First-principles data

| Compound | Space group | System | Functional | Remark | Result |
|---|---|---|---|---|---|
| the aqueous cleavage of the Si-C bond of SiF-CH2 at a corner of the cage Si4(CH2)6, whose other corners bear H (a cluster model of SiC) by OH⁻ | - | 3 further explicit waters, etchant at 1 mol/L, associative path | ωB97M-V/SMD//B3LYP-D4 | this method missed its lab check | ΔE_el(separated reactants → reactant complex) -25.3 kJ mol⁻¹; electronic energy of transition state 1 (silicon–oxygen bond formation) referenced to the infinitely separated reactants 10.8 kJ mol⁻¹; electronic energy ΔE of the addition intermediate referenced to the free reactants -18.3 kJ mol⁻¹; relative electronic energy of transition state 2 (Si-C scission and H transfer, separated reactants as zero) 58.4 kJ mol⁻¹; relative electronic energy of the product complex (separated reactants set to zero) -136.9 kJ mol⁻¹ |
| InGaZnO4 in a low-density amorphous state at 5.24 g/cm³ | - | O atom (bonded to 1 In, 1 Ga and 1 Zn; 3.37 Å from the defect) at an O vacancy (charge 0; the missing O was bonded to 1 In and 3 Zn; nearest metals Zn at 1.8 Å, In at 1.9 Å, Zn at 2.3 Å and Zn at 2.7 Å) | DFT-r2SCAN | not checked against measurements; a learned potential made the glass; with the core hole its sign may differ | initial-state O 1s core-level shift (CLS) from the mean O binding energy in the defect-free film -0.67 eV; defect-induced initial-state shift in the O 1s binding energy of the same atom -0.06 eV |
| monoclinic HfO2 | P21/c | F on O's site next to interstitial N, charge +1, spin 1/2, on the O site with 3 Hf at a mean 2.08 Å, about C1 symmetry, nucleus: Hf with 7 O at 2.04 to 2.31 Å and 1 N at 2.78 Å, 2.78 Å from the atom with the most spin | DD-PBE0 on HSE06 geometries | this charge is never the stable one; the isotropic part lacks core polarization | A_iso(¹⁷⁷Hf) -3.04 MHz; b(¹⁷⁷Hf) in A∥ = a + 2b 0.64 MHz |
| w-AlN with 18.8% Ge and 6.25% compensating vacancies on the cation sublattice | - | stress-free, one quasi-random Al36Ge9N48 cell | DFT-r2SCAN | - | piezoelectrically stiffened longitudinal sound velocity along the c axis 9.80 km/s |
| reaction between adsorbed Al(N(CH3)2)2 and adsorbed RuCl4 yielding Al(N(CH3)2)2Cl and RuCl3 adsorbates on aluminum-terminated RuAl(100) | - | - | optB88-vdW//rev-vdW-DF2 | this method puts whole depositions too far uphill; a bond is so stretched that an adsorbate may be little more than its pieces | reaction energy with each species adsorbed separately -0.86 eV |
| SiMe3(NHSiMe3) adsorbed on diamond(100)-(2×1), with one H on each dimer atom | - | coverage 0.99 per nm², intact | HSE06-D3//r²SCAN+rVV10 | not checked against measurements | electronic adsorption energy ΔE_ads, exothermic negative -0.64 eV |
| gaseous TaClBr4 | - | name: tetrabromochlorotantalum | binary-encounter-Bethe (BEB) theory on Hartree-Fock orbitals with an ωB97M-V threshold | not checked against measurements; Hartree-Fock's electronic state may differ from DFT's | Maxwellian electron-impact ionization rate coefficient at T_e = 2 eV 5.1e-16 m³/s; Maxwellian electron-impact ionization rate coefficient at T_e = 3 eV 4.6e-15 m³/s; Maxwellian electron-impact ionization rate coefficient at T_e = 5 eV 3.2e-14 m³/s; Maxwellian electron-impact ionization rate coefficient at T_e = 10 eV 1.6e-13 m³/s |
| an isolated pair of neutral Ta and Bi atoms | - | lowest electronic state found, head-on collision, by centre-of-mass energy | scalar-relativistic ωB97M-V | not checked against measurements; lacks spin-orbit coupling, which matters here | apsis of the collision at 1 eV 2.106 Å; apsis of the collision at 3 eV 2.017 Å; apsis of the collision at 10 eV 1.835 Å; apsis of the collision at 30 eV 1.597 Å; apsis of the collision at 100 eV 1.301 Å |
| SiH2F* → SiH2* + F* on the Si-terminated (10-11) surface of hexagonal MoSi2 | - | - | optB88-vdW//rev-vdW-DF2 | the same calculation in rev-vdW-DF2 missed its lab check; the surface itself rearranges; a pose with a barely broken bond is lower; further bonds break past the saddle | activation barrier relative to the adsorbed reactant 0.07 eV |
| Hf0.5Zr0.5O2 in the monoclinic P21/c phase with cation-site fractions of 3.12% La and 3.12% Ga and a compensating O-site vacancy fraction of 1.56% | - | stress-free, one quasi-random Hf15Zr15LaGaO63 cell | DFT (LDA) | - | mean static k value at fixed strain 19.0; smallest principal static relative permittivity, strain-clamped 16.0; intermediate principal static dielectric constant (strain-clamped) 20.0; largest principal low-frequency dielectric constant, clamped (fixed strain) 21.1 |
| one phosphorus atom incorporated on the cobalt sublattice of CoSi2 at 1.9 Å below the Co/Si-terminated (110) face | - | - | RPBE on rescaled rev-vdW-DF2 geometries | the same calculation in rev-vdW-DF2 missed its lab check on pure metals | reaction energy for substituting P for Co, consuming PH3(g) and releasing 3/2 H2(g) and ferromagnetic Co(s) 1.61 eV; energy of segregation from the corresponding site 3.8 Å deep to this site (negative if favorable) -0.12 eV |
| oxygen vacancy in amorphous Ga–Zn–O (Ga:Zn = 1:1) | - | mean over sites | HSE06 (relaxed in HSE06) | a learned potential made the glass; probably too shallow; leaves out levels buried in the valence band, so may be too shallow | ε_def − E_CBM (occupied Kohn-Sham level), q = 0 -2.15 eV |
| the sublimation Ru3(CO)12(s) → Ru3(CO)12(g) | - | molecular crystal, space group P21/c, 4 formula units per primitive cell | rev-vdW-DF2 | this method missed its lab check on differences between like compounds; this functional's sublimation energies depend on the pseudopotentials | electronic energy change on sublimation (no vibrational terms) 110.0 kJ mol⁻¹; sublimation enthalpy ΔH_sub at 298 K 104.0 kJ mol⁻¹; E(unrelaxed isolated molecule) − E(crystal per molecule) 121.0 kJ mol⁻¹; conformational energy change from the in-crystal to the relaxed gas-phase geometry -11.0 kJ mol⁻¹ |
| *AlFI → *AlF + *I on the Al/Ni-terminated NiAl(110) facet | - | - | r²SCAN+rVV10//rev-vdW-DF2 | the same calculation in rev-vdW-DF2 missed its lab check | activation barrier relative to the adsorbed reactant 0.17 eV |
| transition state of the gas-phase reaction Ru(tmm)(CO)2 + C6H5OH → RuH(OC6H5)(tmm)(CO)2 | - | singlet path; second reactant: a molecular model of a phenolic hydroxyl; surface modeled: an oxidised carbon mask, or a resist; tmm: trimethylenemethane | ωB97X-D3(BJ) | - | H-O distance (breaking bond) 1.64 Å; Mayer bond order of the scissile hydrogen–oxygen bond 0.17; distance between the Ru and H atoms of the bond being made 1.58 Å; Mayer bond order of the forming Ru-H bond 0.61; distance between the Ru and O atoms of the bond being made 2.13 Å; Mayer bond order of the forming Ru-O bond 0.50 |
| gas-phase reaction SnMe3(tBu) → SnMe3 + tBu | - | - | a collision-limit estimate on ωB97M(2)//PBE0-D3(BJ) | not checked against measurements | log₁₀ of the upper-bound high-pressure-limit rate coefficient in s⁻¹ at 200 °C -8.6; log₁₀ of the upper-bound high-pressure-limit rate coefficient in s⁻¹ at 300 °C -3.6; log₁₀ of the upper-bound high-pressure-limit rate coefficient in s⁻¹ at 400 °C 0.0 |
| electron-impact fragmentation of HfF2(OH) gas into the positive ion HfF2⁺ and the negative ion OH⁻ | - | - | PBE0-D3(BJ)//ωB97X-D3(BJ) | not checked against measurements | 0 K thermochemical threshold energy 11.54 eV |
| c-silicon | - | vacancy–F defect pair (Vac_Si–F_i), charge 0, spin 1/2, about Cs symmetry, nucleus: F with 1 Si at 1.64 Å, part of the defect, 2.88 Å from the atom with the most spin | r²SCAN on HSE06 geometries | in a test radical the isotropic part was over 25% off the all-electron value | isotropic ¹⁹F hyperfine coupling constant 146 MHz; ¹⁹F dipolar hyperfine coupling T (A∥ = A_iso + 2T) 18.2 MHz |
| amorphous TiO2 with 4.1 OH per nm² | - | reaction C5H13O3Si* + H2 → C5H14O3Si + H* at a full inhibitor layer of trimethoxy(propyl)silane (bound by Si(nPr)(OMe)3 + H* → SiC5H13O2* + CH4O; 2.0 per nm²), 1.46 nm² cell, gas at 10 Pa | transition-state theory on optB88-vdW//r²SCAN+rVV10 | r2SCAN+rVV10 missed its lab check on layers' densities and losses; one patch of a glass that a learned potential made; with estimated vibrations | activation energy of the reaction from the adsorbed state, from the local Arrhenius slope at 250 °C 1.94 eV; log10 of the first-order rate constant for reaction of the adsorbed species, in s⁻¹, at 250 °C -7.4; base-10 logarithm of the reverse rate coefficient in s⁻¹ at 250 °C 12.2; Arrhenius desorption energy E_des of the gaseous product, T = 250 °C 1.12 eV; log10 k in s⁻¹ for the product desorption step at 250 °C 11.0; lg of the reactive collision probability at the surface at 250 °C -22.7 |
| wurtzite ZnO with Ti on 4.17% of the cation sites and compensating vacancies on 4.17% of the cation sites | - | stress-free, one quasi-random Zn44Ti2O48 cell | DFT-r2SCAN | not checked against measurements | kt2 (electromechanical coupling) 9.2 % |
| interstitial O in amorphous In-Ga-Zn oxide (In:Ga:Zn = 4:2:3) | - | at a site where it rests at charge 0 as a peroxide ion, with O bonded to Zn at 1.91 Å, Zn at 2.05 Å, and O bonded to In at 2.13 Å, In at 2.28 Å, In at 2.52 Å, Fermi level at the conduction band minimum, against ½O2 | HISS | a learned potential made the glass; not checked against measurements, and a related check on crystals missed; a single hole may be bound too weakly; one site in one model | defect formation energy, q = -1 0.96 eV |
| vertical heterostructure of one PtSe2 monolayer on one polar α-In2Se3-type Ga2S3 monolayer | - | 1×1 on 1×1 cells, the polar layer strained to fit, the polar layer's dipole away from PtSe2, which lies on its sixfold side | optB86b-vdW | not checked against measurements | VBM relative to the vacuum level above -5.732 eV; energy of the conduction band bottom with the top-side vacuum level set to zero -5.415 eV |
| the aqueous equilibrium [Ti(OH)4(H2O)2] ⇌ [TiO(OH)3]⁻ + 2 H2O + H⁺ | - | - | DLPNO-CCSD(T)/CBS//B3LYP-D4 plus ωB97M-V/SMD solvation with no outer waters and a literature proton hydration energy | the same calculation in ωB97M-V/SMD missed its lab check; the method's mean absolute error on like measurements is 4.4 log units | negative base-10 logarithm of the acid dissociation constant at 25 °C -1.5 |
| quartz (silica) | P3221 | Fe dopant on a Si site, net spin 3 μB at charge +1 and 4 μB at charge 0 | HISS + one-dimensional multiphonon theory with HSE06 coupling | such values missed their lab check badly, and real capture can be far faster | σ_p(T = 300 K) for direct multiphonon capture of a hole at a defect of charge 0 2.4e-15 cm² |